Calculated properties

compound; case; functional; remark; result
Si-N bond breaking by H2O (H₃PO₄-assisted, aqueous, Si3N4 cluster model Si(NH₂)₃-N(SiH₃)₂); 3 extra explicit H2O, [etchant] = 1 M, associative pathway; r2SCAN-D4/SMD//B3LYP-D4; this method missed its lab check; "Gibbs energy of the reactant complex relative to the separated reactants (25 °C) -9.1 kJ/mol; Gibbs energy of the first transition state relative to the separated reactants (Si-O forms, 25 °C) 8.2 kJ/mol; Gibbs energy of the first intermediate relative to the separated reactants (adduct, 25 °C) -18.0 kJ/mol; Gibbs energy of the second transition state relative to the separated reactants (2 H transfers, 25 °C) -19.7 kJ/mol; Gibbs energy of the second intermediate relative to the separated reactants (adduct, 25 °C) -68.5 kJ/mol; Gibbs energy of the third intermediate relative to the separated reactants (adduct, 25 °C) -52.9 kJ/mol"
Si–Cl bond rupture by F⁻(aq) in the post-halogen-etch silicon model cluster Si(SiH₃)₃–Cl; 2 extra explicit H2O, [etchant] = 1 M, associative pathway; DLPNO-CCSD(T)/CBS//B3LYP-D4 plus ωB97M-V/SMD solvation; this method missed its lab check; "Gibbs energy of the reactant complex relative to the separated reactants (25 °C) 33.2 kJ/mol; Gibbs energy of the intermediate relative to the separated reactants (adduct, 25 °C) -33.9 kJ/mol; Gibbs energy of the product complex relative to the separated reactants (25 °C) -47.6 kJ/mol"
aqueous HF/acetic acid etch step that breaks the Si-Ge bond of the SiGe model cluster Si(GeH₃)(OH)₂-GeH₃; associative route in 1 M pre-associated etchant with 3 extra explicit solvent waters; ωB97M-V/C-PCM//B3LYP-D4; this method missed its lab check; "Gibbs energy of the reactant complex relative to the separated reactants (25 °C) 29.6 kJ/mol; Gibbs energy of the first transition state relative to the separated reactants (Si-F forms and H transfer, 25 °C) 54.5 kJ/mol; Gibbs energy of the first intermediate relative to the separated reactants (adduct, 25 °C) 45.2 kJ/mol; Gibbs energy of the second transition state relative to the separated reactants (Si-Ge breaks, 25 °C) 60.7 kJ/mol; Gibbs energy of the second intermediate relative to the separated reactants (with the bond broken and a new group on the center, 25 °C) 50.8 kJ/mol; Gibbs energy of the third transition state relative to the separated reactants (2 H transfers, 25 °C) 53.7 kJ/mol"
aqueous cleavage of the In-N bond of [In(OH)3-NH2]⁻ (a cluster model of InN in an alkali) by H2O2 (keeping its O-O bond); 3 added explicit waters, c(etchant) = 1 mol/L, via initial addition of the new group to the metal; ωB97M-V/C-PCM//B3LYP-D4; "this method missed its lab check; includes the metal's uptake of water; the metal may hold too few waters"; "Gibbs energy of the reactant complex relative to the separated reactants (25 °C) -67.1 kJ/mol; Gibbs energy of the first transition state relative to the separated reactants (In-O forms and 2 H transfers, 25 °C) -47.0 kJ/mol; Gibbs energy of the intermediate relative to the separated reactants (with the bond whole and a new group other than water on the metal, 25 °C) -64.8 kJ/mol; Gibbs energy of the second transition state relative to the separated reactants (In-N breaks, 25 °C) -32.1 kJ/mol; Gibbs energy of the product complex relative to the separated reactants (25 °C) -41.0 kJ/mol"